LaWO$_4$Cl [#62]
functional: r2SCAN meta-GGA
distance to the convex hull: 11 meV/atom
cohesive energy per atom: 6.39 eV atom⁻¹
crystal density: 6.26 g/cc
ΔE$_f$ with SOC: -2.877 eV atom⁻¹